| crystal | space group | case | method | lowest ω$_{opt}$(Γ) (< 0 if imaginary) [cm-1] |
|---|---|---|---|---|
| Ga4AlP3As2 | R3m | +3% biaxial strain in the (10-10) plane, other dimensions held | r²SCAN | 50.19 |